Simulation summary

At the DFT-HSE06 level, hexagonal TaTi₂(101̄1) (space group P6/mmm) (6.8-Å-thick slab) (remark: doubtful: a label or description may not fit the structure that was computed) shows a work function of 4.56 eV.
According to PET-OMat-S (machine-learned potential), a neutral strontium monovacancy (V_Sr) in rhombohedral AuInPtSr (space group R3m) (32 atoms per supercell, pure elements as reference) has a defect formation energy of 3.08 eV.
At the HSE12s level, aluminum-site gold (Au_Al) in orthorhombic AlPd₂ (space group Pnma) (substitution level 1/8) shows an average DOS within approximately ±0.4 eV of the Fermi level of 0.291 states/eV per atom.
According to HISS, tetragonal AuCuHfTi(110) (space group P4mm) (6.9-Å-thick slab) has a work function of 4.50 eV.
At the PET-OMAD-S+D3(BJ) (machine-learned potential) level, a sheet of Ga2S3 (space group Cmc21) (1 layer) shows a formation enthalpy of -0.69 eV atom⁻¹.
At the DFT-r2SCAN level, Te substituting for S in CuCNS (space group P63mc) (1 in 8) shows a substitution energy of 1.15 eV.
At the MS-PBEl level, a sheet of PbFI (space group P4/nmm) (2 layers) shows a valence band maximum below the vacuum level of 6.52 eV.
According to DFT-PBEsol, tin on a lattice site (Sn_Ti) (14-fold site) in omega-phase titanium (substitution level 1/36) (remark: doubtful: the average over energy may be far from the value at the Fermi level itself, and can even change the other way) has an average DOS within approximately ±0.4 eV of the Fermi level of 1.135 states/eV per atom.
According to SevenNet-0 (machine-learned potential), tetragonal Ag₃Ti₂ (space group P4/nmm) (remark: without LO-TO splitting) has a top zone-centre optical mode of 223 cm^-1.
At the r²SCAN+SOC level, hexagonal Rh₃Ta (space group P6₃/mmc) shows an average DOS within approximately ±0.4 eV of the Fermi level of 0.697 states/eV per atom.
At the DFT-r2SCAN level, a neutral interstitial hydrogen atom (Hᵢ) in tetragonal germanium phosphide (space group I4mm) (supercell of 32 atoms) shows an average DOS within approximately ±0.4 eV of the Fermi level of 0.236 states/eV per atom.
At the DFT-PBEsol level, the (101) surface of Ta2VMo3 (space group P4/mmm) (6.0 Å film) shows an average DOS within approximately ±0.2 eV of the Fermi level of 1.063 states/eV per atom.
At the DFT-HSE06 level, Cd2SnSe3S (space group Cm) shows a computed VBM–CBM gap of 2.15 eV.
According to r²SCAN+D3(BJ)-ATM, orthorhombic Al₄Ca₂CuPd (space group Amm2) has an average DOS within approximately ±0.4 eV of the Fermi level of 0.364 states/eV per atom.
According to DFT (LDA), germanium-site arsenic (As_Ge) in CuAl2-type iron digermanide (substitution level 1/16) (remark: doubtful: it includes the strain energy of another functional's geometry) has a substitution energy of 0.10 eV.
According to r²SCAN+rVV10, hexagonal Ba₃CrN₃ (space group P6₃/m) has a volume of 22.8 Å3/atom.